First-principles data

Ta3V (#10), -0.8% biaxial strain in the (001) plane by DFT-LDA => density of states within about 0.2 eV of the Fermi energy 1.456 states/eV per atom
ordered Zr0.5Ti0.5Si (#31) by GGA-PBE => density of states within about 0.2 eV of the Fermi energy 0.309 states/eV per atom
LaZnSbS (#129), -4.5% biaxial strain in the (100) plane by GGA-PBEsol (remark: doubtful) => density of states within about 0.2 eV of the Fermi energy 0.109 states/eV per atom
ZrSi3C2Ge2 (#160) by rev-vdW-DF2 => density of states within about 0.2 eV of the Fermi energy 0.395 states/eV per atom
Pd3Ag3Sn2 (#25) by GGA-PBE => density of states within about 0.2 eV of the Fermi energy 0.406 states/eV per atom
AgGaSeTe (#99) by r2SCAN meta-GGA => density of states within about 0.2 eV of the Fermi energy 0.377 states/eV per atom, avg. Fermi velocity vF 6.899 10⁵ m/s
LaZn3Si2 (#191) by DFT-LDA => density of states within about 0.2 eV of the Fermi energy 0.425 states/eV per atom
ordered Nb0.4Ta0.6 (#139) by r2SCAN meta-GGA => density of states within about 0.2 eV of the Fermi energy 1.342 states/eV per atom